Computed values

Fe3Pt4Ni5 (space group Pmmm, No. 47), -1.2% [001] uniaxial strain
functional: MACE-MPA-0 (machine-learned potential)
energy relative to the unstrained cell: 1.072 meV/atom
uniaxial stress, positive in tension: -2.197 GPa

zinc-blende ZnO, +1.5% [111] uniaxial strain
functional: Tersoff (force field)
energy relative to the unstrained cell: 1.236 meV/atom
uniaxial stress, positive in tension: 2.281 GPa

TaWN2 (space group Pmm2), -1.5% biaxial strain in the (100) plane
functional: PET-OMat-S (machine-learned potential)
energy relative to the unstrained cell: 10.18 meV/atom
mean in-plane stress, positive in tension: -10.27 GPa

Mo3CrN4 (space group P2/m, No. 10), (001)-plane biaxial strain: +3%, cell clamped out of plane
functional: PET-OMat-S (machine-learned potential)
energy relative to the unstrained cell: 33.21 meV/atom
mean in-plane stress, positive in tension: 17.09 GPa